Computed values

Task: estimate the rev-vdW-DF2 result for the band of the Mo-O stretch of O bonded to Mo and Si (mixed with the Si-O stretch of O bonded to Mo and Si; one mode per cell) at the reacting site after the step O-MoCl4* + SiH4 → O-MoHCl3* + SiH3Cl (earlier: MoCl5 binds at O-H and loses Cl as HCl) on α-cristobalite SiO2(101) slab bearing 4.9 single silanols (≡Si-OH) per square nanometer of surface (1.6 nm² supercell) (remark: the product may have lower forms).
Answer: ⟨d⟩ of the stretching bonds 1.796 Å